Calculated properties

double perovskite La2ZnTiO6, (010) surface, 11.2 Å film by r²SCAN+rVV10 => ionization potential (IP) 6.05 eV
Ba2UCoO6 [Fm-3m] by GAM => net magnetization 0.30 μB/atom
GeBi2S4 [R-3m, no. 166], nanosheet, 2 layers by rVV10 => E_vac − E_CBM 5.37 eV
teepleite (Na2H4BO4Cl), Te incorporated on the Cl sublattice, 1 in 4 by DFT (r2SCAN) => energy of substitution 4.43 eV